LDA gives cubic cobalt monogermanide (at 8 GPa) a min. optical phonon freq. at Γ (imag. as negative) of 154.7 1/cm.
PBE+D3(BJ) predicts that Li3LaBi2 (space group No. 164) (+2% biaxial strain in the (0001) plane, other dimensions held) has a min. optical phonon freq. at Γ (imag. as negative) of 62.27 1/cm.
MACE-MPA-0 (machine-learned potential) gives YInGaN3 (space group No. 12) a min. optical phonon freq. at Γ (imag. as negative) of -229.9 1/cm.
PBEsol gives W3MoO12 (space group No. 75) (-3% biaxial strain in the (100) plane, other dimensions held) a min. optical phonon freq. at Γ (imag. as negative) of -194.8 1/cm.